Calculated properties

* Sc4PdZnAl2 in R-3m: r²SCAN minimum scandium–palladium bond distance d_min 2.89 angstrom, minimum scandium–aluminum bond distance d_min 2.90 angstrom, minimum scandium–zinc bond distance d_min 2.91 angstrom
* FrKSnO₃ in C2/c, monoclinic: r²SCAN minimum tin–oxygen bond distance d_min 1.94 angstrom, minimum potassium–oxygen bond distance d_min 2.65 angstrom, minimum francium–oxygen bond distance d_min 3.04 angstrom
* Y₄InN₃ in P6₃/mmc, hexagonal: r²SCAN minimum yttrium–nitrogen bond distance d_min 2.37 angstrom, minimum yttrium–indium bond distance d_min 3.32 angstrom
* Sr₂AuIn in P4/mmm, tetragonal: r²SCAN minimum strontium–gold bond distance d_min 3.31 angstrom, minimum strontium–indium bond distance d_min 3.52 angstrom
* ordered Rb₀.₅Li₀.₅InI₄ in P3̄, trigonal: r²SCAN+rVV10 minimum indium–iodine bond distance d_min 2.73 angstrom, minimum lithium–iodine bond distance d_min 2.96 angstrom, minimum rubidium–iodine bond distance d_min 4.19 angstrom
* iron(II) dihydrogen pyrophosphate in C2/c, monoclinic: r²SCAN+U minimum hydrogen–oxygen bond distance d_min 1.02 angstrom, minimum phosphorus–oxygen bond distance d_min 1.49 angstrom, minimum iron–oxygen bond distance d_min 1.99 angstrom
* Na3Ba3Bi2As in P-62m: r²SCAN+rVV10 minimum sodium–arsenic bond distance d_min 3.19 angstrom, minimum sodium–bismuth bond distance d_min 3.33 angstrom, minimum barium–arsenic bond distance d_min 3.37 angstrom
* Sc₅Fe₂Te₂ in Cmcm, orthorhombic: r²SCAN minimum Fe–Fe interatomic distance 2.27 angstrom, minimum scandium–iron bond distance d_min 2.72 angstrom, minimum scandium–tellurium bond distance d_min 2.97 angstrom
* C₈H₃₆N₄O₁₆P₄ in P1̄, triclinic: r²SCAN+rVV10 minimum hydrogen–oxygen bond distance d_min 0.97 angstrom, minimum hydrogen–nitrogen bond distance d_min 1.04 angstrom, minimum carbon–hydrogen bond distance d_min 1.09 angstrom, minimum carbon–nitrogen bond distance d_min 1.49 angstrom, minimum phosphorus–oxygen bond distance d_min 1.50 angstrom
* LiSr₂NTe in P4/mmm, tetragonal: r²SCAN minimum lithium–nitrogen bond distance d_min 2.14 angstrom, minimum strontium–nitrogen bond distance d_min 2.64 angstrom, minimum strontium–tellurium bond distance d_min 3.40 angstrom
* Fr₄HgBi₂ in R3̄m, rhombohedral: r²SCAN+rVV10 minimum mercury–bismuth bond distance d_min 2.75 angstrom, minimum francium–bismuth bond distance d_min 3.89 angstrom, minimum francium–mercury bond distance d_min 4.02 angstrom
* Rb₅SiAs₃ in Pnma, orthorhombic: r²SCAN+rVV10 minimum silicon–arsenic bond distance d_min 2.29 angstrom, minimum rubidium–arsenic bond distance d_min 3.45 angstrom, minimum Rb–Rb interatomic distance 3.50 angstrom
* SrCrSeO₆ in C2, monoclinic: r²SCAN minimum selenium–oxygen bond distance d_min 1.78 angstrom, minimum chromium–oxygen bond distance d_min 1.83 angstrom, minimum strontium–oxygen bond distance d_min 2.50 angstrom
* Ca₂Ni₃Al₉ in Cmcm, orthorhombic: r²SCAN minimum nickel–aluminum bond distance d_min 2.50 angstrom, minimum calcium–aluminum bond distance d_min 2.97 angstrom
* barium pyroselenite in C2/c, monoclinic: r²SCAN+rVV10 minimum selenium–oxygen bond distance d_min 1.66 angstrom, minimum barium–oxygen bond distance d_min 2.81 angstrom
* Sc₆Se₅ in C2/m, monoclinic: r²SCAN minimum scandium–selenium bond distance d_min 2.68 angstrom
* Zr₃TaTe₈ in R3̄m, rhombohedral: r²SCAN+rVV10 minimum tantalum–tellurium bond distance d_min 2.82 angstrom, minimum zirconium–tellurium bond distance d_min 2.89 angstrom
* BaSrBiSbO₆ in P1̄, triclinic: r²SCAN minimum antimony–oxygen bond distance d_min 2.00 angstrom, minimum bismuth–oxygen bond distance d_min 2.31 angstrom, minimum strontium–oxygen bond distance d_min 2.55 angstrom, minimum barium–oxygen bond distance d_min 2.69 angstrom
* C₆H₁₆Cl₂N₄O₁₀ in P2₁/c, monoclinic: r²SCAN+rVV10 minimum hydrogen–nitrogen bond distance d_min 1.02 angstrom, minimum carbon–hydrogen bond distance d_min 1.09 angstrom, minimum carbon–oxygen bond distance d_min 1.23 angstrom, minimum oxygen–chlorine bond distance d_min 1.44 angstrom
* C₆H₂ClN₃O₆ in P2₁/c, monoclinic: r²SCAN+rVV10 minimum carbon–hydrogen bond distance d_min 1.08 angstrom, minimum oxygen–nitrogen bond distance d_min 1.22 angstrom, minimum C–C interatomic distance 1.37 angstrom, minimum carbon–chlorine bond distance d_min 1.70 angstrom
* NiPdSe₃ in P2₁/m, monoclinic: r²SCAN minimum nickel–selenium bond distance d_min 2.34 angstrom, minimum palladium–selenium bond distance d_min 2.47 angstrom
* La₃Pt₄Zn₂ in C2/m, monoclinic: r²SCAN minimum platinum–zinc bond distance d_min 2.55 angstrom, minimum lanthanum–platinum bond distance d_min 3.00 angstrom
* La₆FeAs₂ in P6̄2m, hexagonal: r²SCAN+rVV10 minimum lanthanum–iron bond distance d_min 2.91 angstrom, minimum lanthanum–arsenic bond distance d_min 3.16 angstrom
* BaAcTcN₄ in P2₁/m, monoclinic: r²SCAN minimum technetium–nitrogen bond distance d_min 1.79 angstrom, minimum actinium–nitrogen bond distance d_min 2.58 angstrom, minimum barium–nitrogen bond distance d_min 2.83 angstrom
* RbBaAlTe₃ in Cmcm, orthorhombic: r²SCAN+rVV10 minimum aluminum–tellurium bond distance d_min 2.58 angstrom, minimum barium–tellurium bond distance d_min 3.45 angstrom, minimum rubidium–tellurium bond distance d_min 3.67 angstrom
* NaLaOsH6 in F-43m: r²SCAN minimum osmium–hydrogen bond distance d_min 1.71 angstrom, minimum lanthanum–hydrogen bond distance d_min 2.59 angstrom, minimum sodium–hydrogen bond distance d_min 2.59 angstrom
* La₂Pd₄Ge₃As in P4̄m2, tetragonal: r²SCAN minimum palladium–germanium bond distance d_min 2.50 angstrom, minimum palladium–arsenic bond distance d_min 2.53 angstrom, minimum lanthanum–germanium bond distance d_min 3.30 angstrom
* Sc₂MoFe₅B₂ in P4/mbm, tetragonal: r²SCAN minimum iron–boron bond distance d_min 2.13 angstrom, minimum molybdenum–iron bond distance d_min 2.57 angstrom, minimum scandium–boron bond distance d_min 2.66 angstrom
* C32H16Cl2N8Sn in P-1: r²SCAN+rVV10 minimum carbon–hydrogen bond distance d_min 1.08 angstrom, minimum carbon–nitrogen bond distance d_min 1.33 angstrom, minimum C–C interatomic distance 1.38 angstrom, minimum tin–nitrogen bond distance d_min 2.05 angstrom, minimum tin–chlorine bond distance d_min 2.47 angstrom
* Ba₃Al₂UO₈ in P3̄m1, trigonal: r²SCAN+U minimum aluminum–oxygen bond distance d_min 1.71 angstrom, minimum uranium–oxygen bond distance d_min 2.25 angstrom, minimum barium–oxygen bond distance d_min 2.36 angstrom
* Hf₂TiPd₄As₄ in Pm, monoclinic: r²SCAN minimum palladium–arsenic bond distance d_min 2.44 angstrom, minimum hafnium–arsenic bond distance d_min 2.64 angstrom, minimum titanium–arsenic bond distance d_min 2.66 angstrom
* Ta3NbGe2C2 in P3m1: r²SCAN minimum tantalum–carbon bond distance d_min 2.20 angstrom, minimum niobium–carbon bond distance d_min 2.22 angstrom, minimum tantalum–germanium bond distance d_min 2.69 angstrom